According to r²SCAN+U, Mn3ZnF8 (space group No. 21) has a frequency of the highest phonon mode of 483 cm⁻¹, a highest longitudinal-optic mode frequency at the Brillouin zone centre of 483 cm⁻¹, a centroid of the phonon DOS of 245 cm⁻¹, a Debye temperature θ_D from the average phonon frequency of 471 K, a maximum phonon gap of 0 cm⁻¹ and a zero-point energy (ZPE) of 45.6 meV per atom.
According to r²SCAN+SOC, BeAg2SiTe4 (space group No. 82) has an intrinsic charge-carrier density (n_i, 600 K) of 6.9e+14 cm⁻³ and an intrinsic charge-carrier density (n_i, 900 K) of 6.3e+16 cm⁻³.
At the r²SCAN level, MoGdO5 (space group No. 14) shows an E_hull of 53 meV per atom, a cohesive energy (E_coh) of 6.01 eV atom⁻¹ and a density ρ of 5.32 g/cc.
At the r²SCAN level, LaP3O9·3H2O (space group No. 174) (remark: without LO-TO splitting) shows a highest optical phonon frequency at Γ of 3716 cm⁻¹.
At the r²SCAN level, langasite-type NbAl3Sr3Si2O14 (remark: signs depend on the cell's orientation) shows a piezoelectric strain tensor component d11 of -4.4 pC/N and a piezoelectric strain tensor component d14 of -0.3 pC/N.
At the r²SCAN level, TiNa2OS2 (space group No. 14) (T = 300 K) shows a lattice thermal conductivity (κ_l) along [100] of 1.7 W m⁻¹ K⁻¹, a lattice thermal conductivity along [010] of 1.7 W m⁻¹ K⁻¹ and a lattice thermal conductivity κ_l in the c direction of 3.5 W m⁻¹ K⁻¹.
According to r²SCAN, KAuI4O12 (space group No. 5) (T = 300 K) has a force from third-order IFCs as % of that from second-order IFCs at classical thermal displacements of 16, a four-phonon percentage of the total scattering rate of heat-carrying phonons of 19 and a tunnelling contribution as a percentage of thermal conductivity of 32.
At the r²SCAN+rVV10 level, Mo3WTe2Se2S4 (space group No. 156) shows an average W vibrational frequency ω_av of 161 cm⁻¹, an average Mo vibrational frequency ω_av of 225 cm⁻¹, an average Te vibrational frequency ω_av of 147 cm⁻¹, an average Se vibrational frequency ω_av of 192 cm⁻¹ and an average S vibrational frequency ω_av of 312 cm⁻¹.